TPSS predicts that ScTiO3 (Pmn21) has a calculated smallest direct gap of 0.433 eV.
HLE17 gives NiAs-type MgTe (P6$_{3}$/mmc) an average electron effective mass of 0.31 mₑ.
MACE-MPA-0 (machine-learned potential) predicts that HgCu$_{2}$SiSeTe$_{3}$ (Cm) has a Voigt–Reuss–Hill shear modulus of 19.17 GPa, an isotropic Young's modulus in the Voigt–Reuss–Hill (VRH) scheme of 50.56 GPa, a Poisson's ratio (Hill) of 0.319, an isotropic aggregate V$_{P}$ of 3.427 km s⁻¹, a polycrystalline transverse sound velocity of 1.768 km s⁻¹ and a Θ$_{D}$ (elastic) of 194.8 K.
PBEsol gives Ti2TaAl (P4/mmm) (remark: without LO-TO splitting) a highest optical phonon frequency at Γ of 300 cm^-1.
PBEsol predicts that In$_{2}$CoFe$_{4}$ (R$\bar{3}$m) has a length of lattice vector a of 4.207 Å, a lattice constant c of 18.31 Å, a ρ$_{calc}$ of 9.088 g/cm³, an avg. NN distance r$_{NN}$ of 2.452 Å, a minimum first-shell distance around Co of 2.494 Å and a maximum first-shell Co–neighbour separation r$_{max}$ of 2.613 Å.
r²SCAN+rVV10 predicts that SnSi2C3 (P3m1) has a formation energy from the elements of 0.64 eV per atom.
r²SCAN gives Al$_{2}$GaNi$_{4}$Y (R$\bar{3}$m) a bulk modulus B$_{0}$ of 127 GPa.
HISS gives Hf$_{2}$Mn$_{2}$CSi$_{2}$ (I4/mmm) (spins alternating (001) planes) a calculated energy gap of 0.00 eV.
PBEsol gives Pt2CoNiAl6 (Pm) (+1.5% biaxial strain in the (001) plane) an atomic volume of 14.9 A^3/atom.
PET-OMat-S (machine-learned potential) predicts that AuTa$_{2}$ (C2/m) has a Voigt–Reuss–Hill shear modulus of 48.07 GPa, an isotropic Young's modulus in the Voigt–Reuss–Hill (VRH) scheme of 132.0 GPa, a Poisson's ratio (Hill) of 0.373, an isotropic aggregate V$_{P}$ of 3.720 km s⁻¹, a polycrystalline transverse sound velocity of 1.673 km s⁻¹ and a Θ$_{D}$ (elastic) of 214.3 K.
r²SCAN gives Ga$_{6}$InN$_{4}$As$_{3}$ (R3m) (-0.5% biaxial strain in the (0001) plane) a relative change in the (0001) interplanar spacing of 0.267 %.
r²SCAN gives Ni$_{5}$Ta (F$\bar{4}$3m) a length of lattice vector a of 6.517 Å, a ρ$_{calc}$ of 11.38 g/cm³ and an avg. NN distance r$_{NN}$ of 2.429 Å.
PET-OMat-S (machine-learned potential) gives Al$_{2}$CrNb$_{3}$B$_{2}$ (P3m1) a frequency of the lowest Γ-point optical mode (negative values denote imaginary frequencies) of 87.52 cm^-1.
GLLB-SC predicts that AlTlCs$_{2}$Cl$_{6}$ (Fm$\bar{3}$m) has an average electron effective mass of 0.51 mₑ.
HSE06 predicts that Al$_{2}$In$_{3}$P$_{2}$Sb$_{3}$ (R3m) has a calculated energy gap of 0.32 eV.
PBEsol gives Zn$_{2}$AgZr (Fm$\bar{3}$m) a frequency of the lowest Γ-point optical mode (negative values denote imaginary frequencies) of 127.9 cm^-1, a reflectance at 589 nm of 47.95 %, a real part of the complex refractive index at 589 nm of 2.991, a k at 589 nm of 2.656, a real part of the complex refractive index at 193 nm of 1.590 and a k at 193 nm of 2.498.
PBEsol gives MoWNbTa (P4/nmm) an atomic volume of 16.4 A^3/atom.
LAK predicts that BiSbTe$_{3}$ (R3m) has a density of states within about 0.2 eV of the Fermi energy of 0.069 states/eV per atom.
PBEsol gives Ti$_{5}$CuNi$_{2}$ (Imm2) (on the lattice of Ni2CuAl5) a bulk modulus B$_{0}$ of 185 GPa.
HSE06 predicts that CsMnC3N3 (Fm-3m) (-2.25% uniaxial strain along [111], other dimensions held) has a magnetic moment of 0.12 μB per atom.
PET-OMat-S (machine-learned potential) predicts that NbCr3C4 (Fmm2) has a Voigt–Reuss–Hill shear modulus of 232.6 GPa, an isotropic Young's modulus in the Voigt–Reuss–Hill (VRH) scheme of 564.4 GPa, a Poisson's ratio (Hill) of 0.213, an isotropic aggregate V$_{P}$ of 9.720 km s⁻¹, a polycrystalline transverse sound velocity of 5.870 km s⁻¹ and a Θ$_{D}$ (elastic) of 924.4 K.
r²SCAN gives Ge$_{4}$Sn$_{4}$S$_{2}$Te$_{5}$Se (P2/m) (+3% biaxial strain in the (001) plane) a length of lattice vector a of 7.522 Å, a b-axis lattice constant of 4.353 Å and a ρ$_{calc}$ of 5.803 g/cm³.
optB88-vdW gives cubic Mg$_{2}$Ge (+2% biaxial strain in the (111) plane) an atomic volume of 22.8 A^3/atom.
LDA predicts that AgNi$_{4}$Se$_{8}$ (F$\bar{4}$3m) (+0.8% uniaxial strain along [111]) has a density of states within about 0.4 eV of the Fermi energy of 0.622 states/eV per atom.